Calculated properties

rev-vdW-DF2 run on γ-germanium telluride (Pnma), [001], [010] shear strain component = +6.75% finished: mean distance to the nearest neighbour = 2.851 Å, shortest distance from Ge to its first shell of neighbours = 2.851 Å, longest distance from Ge to its first shell of neighbours = 3.362 Å
LDA+SOC run on 2H-tungsten diselenide (P63/mmc) finished: bulk modulus = 54 GPa [lab value: bulk modulus 72 GPa]